dicobalt hexacarbonyl tert-butylacetylene adsorbed on bare cubic TaN(100), distorted, undissociated, 0.65 molecules/nm²; r²SCAN+rVV10 (remark: a lower magnetic state wasn't used; partly dissociated, with a bond stretched by over 18%; the thin slab distorts; the surface is metastable, as it has a lower form); min. d(C–Ta), adsorbate C to surface Ta 2.23 angstrom; min. d(O–Ta), adsorbate O to surface Ta 2.12 angstrom; largest Δd(Co-Co) on adsorption 0.634 angstrom; largest Δd(C-O) on adsorption 0.109 angstrom; largest Δd(Co-C) on adsorption 0.097 angstrom
a-InGaZnO (In:Ga:Zn = 4:2:3), In atom (with a share of the trapped electrons; neighbours O at 2.05, 2.16, 2.20, 2.31 and 2.42 Å; nearest metal Zn at 2.98 Å; 2.14 Å from the defect) at an O vacancy holding one H (charge -1; as H on metal; the missing O was bonded to 1 In, 1 Ga and 2 Zn; nearest metals In at 1.4 Å, In at 2.1 Å, In at 2.1 Å, Zn at 3.0 Å and Ga at 3.4 Å); r²SCAN ΔSCF (remark: not checked against measurements; a learned potential made the glass; metals trap two of the electrons, and in HSE06 such forms are almost never as stable as charge +1; without the cell's charged background, about 0.2 eV higher per unit of positive charge); indium 3d core-level binding energy minus its mean value in the film without defects -0.49 eV
a-InGaZnO (In:Ga:Zn = 5:1:3), In atom (neighbours O at 2.11, 2.19, 2.21, 2.25, 2.34 and 2.42 Å; nearest metal Ga at 3.03 Å; 4.7 Å from the defect) at an O vacancy (charge +1; the missing O was bonded to 2 In, 1 Ga and 1 Zn; nearest metals Ga at 1.8 Å, Zn at 2.0 Å, In at 2.5 Å, In at 3.0 Å and Ga at 3.5 Å); LAK on r²SCAN geometries (remark: a learned potential made the glass; this form is never the stable one in HSE06); site-projected s spin magnetisation (PAW sphere) 0.001 electrons; spin-up minus spin-down p occupancy of the atom's PAW sphere 0.000 electrons; atomic d spin population ρd within the PAW radius 0.000 electrons
interstitial H in amorphous In-Ga oxide (In:Ga = 1:5), mean over 6 sites with 2 Ga around the site, Fermi level at the conduction band minimum, against ½H2; HSE06 (remark: a learned potential made the glass; not checked against measurements); q = -1 formation energy (hydride-only data for q = -1) 0.96 eV
the second transition state in the aqueous cleavage of the Hf-O bond of Hf(OH)3-OHf(OH)3 (a cluster model of HfO2) by H2O2 (keeping its O-O bond), 3 further explicit waters, etchant at 1 mol/L, a path on which the metal first binds the new group; at this point: H transfer; B3LYP-D4/C-PCM; Hf–O distance to the leaving group 2.190 angstrom; unsigned wavenumber of the imaginary mode 346 1/cm
pyridine adsorbed on bare RuO2(110), coverage 0.85 per nm², intact; r²SCAN+rVV10 (remark: the slab's magnetism is unchecked; the slab's magnetism is probably much exaggerated); min. d(N–Ru), adsorbate N to surface Ru 2.14 angstrom; largest Δd(C-N) on adsorption 0.010 angstrom
reaction CH2I2(g) + e⁻ → CHI2(g) + H⁻(g); PBE0-D3(BJ)//ωB97X-D3(BJ) (remark: not checked against measurements); thermodynamic energy threshold E_thr at 0 K 3.34 eV
gas-phase dissociative ionization e⁻ + BMe2Et → BMeEt⁺ + CH3 + 2 e⁻; CCSD(T)//ωB97X-D3(BJ) (remark: not checked against measurements); thermodynamic energy threshold E_thr at 0 K 10.39 eV